DFT results

anion dissociation (NiCl2(PH3)⁻ → NiCl(PH3) + Cl⁻, gas phase); ωB97M-V//ωB97X-D3(BJ) (remark: not checked against measurements); dissociation energy at 0 K: 1.79 eV
freestanding (011)-oriented ZrO2 thin film 8 cation layers thick, cut from the ferroelectric orthorhombic Pca2_1 phase, c as polar axis, positive polar surface decorated with F⁻ and negative one with H⁺, areal density 1 per 38 Å² each; r²SCAN+rVV10 (remark: not checked against measurements; sensitive to the arrangement of H; the k-mesh can miss a band edge); ionisation energy (polarization's positive face): 8.17 eV; ionisation energy (polarization's negative face): 5.79 eV; electron affinity (polarization's positive face): 4.34 eV; electron affinity (polarization's negative face): 1.96 eV; calculated band gap (counting any surface states): 3.8 eV
gas-phase reaction Pt(CH3)3Cp → Pt(CH3)2Cp + CH3; r²SCAN-D4//PBE0-D3(BJ) (remark: not checked against measurements); reaction enthalpy at 298 K: 201.8 kJ/mol
amorphous HfO2 on amorphous InGa3Zn2O8, O vacancy with added F (charge +1; 0.8 Å into the amorphous InGa3Zn2O8 from the interface; nearest its centre are F at 0.0 Å, Ga at 1.9 Å and Zn at 2.0 Å) in a stack; PBEsol on HSE06 geometries (remark: atoms' shifts narrowly missed their lab check; one small model of the interface; includes a wider rearrangement of the stack); initial-state Ga 2p binding-energy shift caused by the defect (one atom 1.9 Å from the defect's centre): 0.63 eV; initial-state Zn 2p binding-energy shift caused by the defect (one atom 2.0 Å from the defect's centre): 0.36 eV; initial-state Hf 4f binding-energy shift caused by the defect (one atom 2.6 Å from the defect's centre): 0.32 eV; initial-state O 1s binding-energy shift caused by the defect (one atom 2.6 Å from the defect's centre): 0.28 eV; initial-state O 1s binding-energy shift caused by the defect (one atom 2.8 Å from the defect's centre, the lower in value of 2 sorts there): 0.13 eV; initial-state O 1s binding-energy shift caused by the defect (one atom 2.8 Å from the defect's centre, the higher in value of 2 sorts there): 0.30 eV
reaction Rh(Me-amd)(CO)2(g) + 3 SiH2Cl2(g) → RhSi(s) + 2 SiHCl3(g) + CH3NCCH2(g) + HCN(g) + 2 CO(g) + 7/2 H2(g), Me-amd: N,N'-dimethylacetamidinate; rev-vdW-DF2 (remark: this method missed its lab check, putting depositions too far uphill); electronic reaction energy: 2.80 eV; reaction free energy with each gas at 1 bar (200 °C): -1.23 eV; reaction free energy with each gas at 1 bar (300 °C): -1.93 eV; reaction free energy with each gas at 1 bar (400 °C): -2.64 eV
Ta(CH3O)2(NH)* dissociation to Ta(CH3O)2N* + H* over ε-TaN(10-11) with N termination; optB88-vdW//rev-vdW-DF2 (remark: this method puts whole depositions too far uphill); reaction energy (each species adsorbed separately): -0.73 eV
La-doped HfO2/SiO2 on Si(001), mean line of the regular Si atoms inside the amorphous SiO2 on the channel's lower face in a stack; PBEsol on HSE06 geometries (remark: one small model of the interface; the frozen core made Si's shifts 12% too large in test molecules); standard deviation over atoms of the initial-state Si 2p shift: 0.31 eV
reaction 16/3 CuAl2(s) + [CuCl]4(g) → 28/3 CuAl(s) + 2/3 [AlCl3]2(g); r²SCAN+rVV10//rev-vdW-DF2 (remark: this method missed its lab check, putting depositions too far uphill); electronic reaction energy: -7.93 eV; reaction free energy with each gas at 1 bar (200 °C): -7.28 eV; reaction free energy with each gas at 1 bar (300 °C): -7.15 eV; reaction free energy with each gas at 1 bar (400 °C): -7.01 eV
low-density amorphous structure of InGaZnO4 at 4.75 grams per cubic centimetre, In atom (neighbours O at 2.05, 2.06, 2.12, 2.19 and 2.32 Å; nearest metal Ga at 3.19 Å; 4.32 Å from the defect) at an O vacancy (charge +1; the missing O was bonded to 1 In and 2 Ga; nearest metals In at 1.8 Å, Ga at 1.8 Å, Ga at 2.8 Å, Ga at 3.2 Å and Zn at 3.6 Å); r²SCAN (remark: not checked against measurements; a learned potential made the glass; this method's Ga and In couplings were 30 to 70% too small in two measured radicals; the isotropic part lacks core polarization; this form is never the stable one in HSE06); isotropic ¹¹⁵In hyperfine coupling: 111 MHz; principal ¹¹⁵In hyperfine value (smallest in size): 108 MHz; principal ¹¹⁵In hyperfine value (middle in size): 108 MHz; principal ¹¹⁵In hyperfine value (largest in size): 117 MHz
OH-terminated a-WO3 (4.1 OH/nm²) as a model for tungsten native oxide, reaction Ru(tmm)(CO)3 → Ru(tmm)(CO)2* + CO (Ru(tmm)(CO)3 = tricarbonyl(trimethylenemethane)ruthenium) at a full inhibitor layer of acetic acid (bound by AcOH + OH* → C2H3O2* + H2O; 3.4 per nm²), less one molecule per cell,, A = 1.46 nm² per cell; r²SCAN+rVV10 (remark: not checked against measurements; one patch of a glass that a learned potential made); reaction energy (from the separated reactants to the adsorbed products): 0.65 eV
alpha-cristobalite SiO2 (101) surface, single silanol coverage 4.9 /nm², reaction O-SiMe3* + ZrCp(NMe2)3 → O-Zr(C5H5)(NMe2)2* + SiMe3(NMe2) (inhibitor's displacement; following O-H* + SiMe3(NMe2) → O-SiMe3* + HNMe2; the grafted Si is bonded to one O of the surface), A = 1.63 nm² per surface cell; ωB97M-V//r²SCAN+rVV10 (remark: not checked against measurements; includes a rearrangement after desorption); desorption energy of the gaseous product: -0.74 eV
N + Bi system (two neutral atoms in free space), lowest state identified, spin-unrestricted SCF; scalar-relativistic r²SCAN; expectation value of S² (1.1 Å apart): 0.00; expectation value of S² (1.2 Å apart): 0.00; expectation value of S² (1.3 Å apart): 0.00; expectation value of S² (1.4 Å apart): 0.00; expectation value of S² (1.5 Å apart): 0.00; expectation value of S² (1.6 Å apart): 0.00
ferroelectric o-phase (Pca21) HfO2 (001) layer between two grounded C-terminated TaC (111) contacts, 8 cation planes thick, rock-salt TaC strained to fit the film, single domain, polarization counted from cubic fluorite, planes counted from the interface that the polarization points away from; r²SCAN+rVV10 (remark: not checked against measurements; an electrode reconstructed; an interface reacted); density of states at the Fermi level in cation plane 7: 0.0024 per eV per cation; density of states at the Fermi level in cation plane 8: 0.050 per eV per cation
gas-phase dissociative electron attachment e⁻ + In(NMe3) → In⁻ + NMe3; B2GP-PLYP-D3(BJ)//ωB97X-D3(BJ) (remark: not checked against measurements; an atom's spin-orbit lowering may be too small); thermochemical threshold energy at 0 K: 0.23 eV
(NH2 + H)/Si(100)-(2×1) (one pair per dimer, all NH2 on one side of the row), N atom (in C9H24HfN3; bonded to 2 C and Hf; one of 3 alike) of the adsorbed product of the step N-H* + Hf(NEtMe)4 → N-Hf(NEtMe)3* + HNEtMe, coverage 0.85 × 10¹⁴ cm⁻²; PBEsol ΔSCF on r²SCAN+rVV10 geometries (remark: its lab check passed, but had no case like this; the product may have lower forms); core-level N 1s binding energy (from the vacuum level of the adsorbate-free surface, calibrated to one measured line): 401.62 eV
reaction TaCl5(g) + 13/2 Si2Cl6(g) → TaSi2(s) + 11 SiCl4(g); optB88-vdW//rev-vdW-DF2 (remark: this method missed its lab check, putting depositions too far uphill); electronic reaction energy: -0.97 eV; reaction free energy with each gas at 1 bar (200 °C): -2.76 eV; reaction free energy with each gas at 1 bar (300 °C): -3.08 eV; reaction free energy with each gas at 1 bar (400 °C): -3.38 eV